Simulation summary

When a Sb atom occupying a Sc lattice site (SbSc) in cubic Sc4C3 (space group I-43d) (1 of 16 replaced) is calculated with HSE, the calculated largest eigenvalue gap in the neighborhood of the Fermi level is 1.336 eV and the calculated highest occupied to lowest unoccupied eigenvalue gap is 1.336 eV.
When cubic CaMnF6 (space group Fm-3m) is calculated with HSE, the largest local magnetic moment (spin contribution) is 2.856 μB.
When rhombohedral CoPtNiAl (space group R3m) is calculated with MACE-MPA-0 (machine-learned potential), the heat of formation is -0.22 eV atom⁻¹.
When tetragonal ScZrS (space group P4/nmm) is calculated with r²SCAN, the unit cell dimension a is 3.630 Å and the lattice constant c is 9.220 Å.
We ran WC on tetragonal PdAg2 (space group I4/mmm) and found that its atomic volume is 16.0 A^3/atom.
When orthorhombic Pt3ZnPbSb (space group Amm2) is calculated with GGA-PBEsol, the polycrystalline longitudinal sound velocity is 3.567 km s⁻¹, the transverse sound velocity vt of the polycrystalline aggregate is 1.669 km s⁻¹ and the θD^el is 208.3 K.
When Sc6Ru4Ir (space group Imm2) is calculated with MACE-MPA-0 (machine-learned potential), the isotropic shear modulus μ (Hill approximation) is 49.33 GPa, the Hill Young's modulus EH is 130.5 GPa, the max. Γ phonon freq. (computed cell) is 260.6 cm⁻¹, the E_mix (ref. Sc6Ir5 and Sc6Ru5, both Immm) is -11.01 meV/atom, the polycrystalline Poisson's ratio ν (Hill average) is 0.323 and the polycrystalline longitudinal sound velocity is 5.089 km s⁻¹.
We ran PET-MAD-S 1.6 (machine-learned potential) on tetragonal Zr3Ag5 (space group P4/mmm) (remark: doubtful: it relaxed to a cell whose proportions differ from the given one's by over 8%) and found that its C11 is 100.1 GPa, its C12 is 102.4 GPa, its C13 is 78.35 GPa, its C33 is 121.0 GPa and its C44 is 53.20 GPa.
We ran HSEsol on the (0 1 0) facet of triclinic InGa3PAs3 (space group P1) (8.1 Å slab) and found that its E_vac − E_CBM is 3.80 eV.
When the (11-20) facet of rhombohedral V2GaC (space group R3m) (5.8 Å slab) is calculated with TM (remark: doubtful: it includes the strain energy of another functional's geometry), the surface energy σ is 3.12 J m⁻².
When tetragonal Pu4SO3F4 (space group I-42m) is calculated with SevenNet-l3i5 (machine-learned potential), the atomic volume is 16.3 A^3/atom.
When In substituting for Pd in SrPdP (space group P213) (1 in 8) is calculated with HSE, the DOS near EF (about ±0.4 eV) is 0.342 states/eV per atom.